Computed values

Sr3SnGe2F18 (space group Immm) was studied in HSE06, where its energy of mixing from SrSnF6 and SrGeF6 in the Fm-3m structure equals 4.074 meV/atom.
monoclinic As2BiP3Y6 (space group C2) was studied in LAK (remark: doubtful: it includes the strain energy of another functional's geometry), where its energy of mixing from Y6As5Bi and Y6P5Bi in the C2/m structure equals 5.707 meV/atom.
Within r2SCAN, monoclinic AlCu3La3 (space group P2_1/m) is found to have a lattice constant a of 4.349 Å, a lattice constant b of 13.89 Å and a lattice constant c of 5.773 Å.
orthorhombic AuCaGa (space group Imm2) was studied in PET-OMat-S (machine-learned potential), where its formation energy equals -0.73 eV/atom.
The (010) facet of monoclinic MnP2Rb2S6 (space group P2_1/c) (film 6.1 angstroms in thickness) was studied in LDA, where its largest spin moment on one atom equals 4.675 μB.
Within rVV10, a two-dimensional crystal of orthorhombic BiFS (space group Pnma) (layer count 3) is found to have an electron affinity of 4.34 eV.
The (010) surface of InCu3O2 (space group Cmce) (11.0 Å film) was studied in r2SCAN+rVV10, where its electron affinity equals 4.29 eV.
Within HSE06, orthorhombic In3PbRu2 (space group Fmmm) (remark: doubtful: the cell and its end members may not have kept one structure) is found to have an energy of mixing from RuIn2 and RuPb2 in the P4/mmm structure of 6.275 meV/atom.